DFT results

a single Mo adatom on Al(111) with Zn in a quarter of its top layer was studied in r2SCAN+rVV10 (remark: a lower site may have been missed; the adatom is metastable, as it's lower once it enters or rearranges the surface; the adatom is partly embedded, or the surface buckles under it; functionals disagree on its spin; the added element's arrangement is assumed), where its d_min(adatom–Zn) at the lowest-energy adsorption site equals 2.47 angstrom, its zad − z_top(clean) at the lowest-energy site equals 1.01 angstrom and its absolute Hirshfeld spin moment of the adatom at its most stable site equals 1.45 μ_B.